When Ga2Al4PNAs4 (space group #8) is calculated with hybrid DFT (HSE06) (remark: doubtful: it includes the strain energy of another functional's geometry), the mixing energy relative to GaAl2NAs2 and GaAl2PAs2 in the Imm2 structure is 23.19 meV atom⁻¹.